Crystal  Space group  Theory  Net moment [μB/atom]
KMg4As3  R-3m  r2SCAN+rVV10  0.00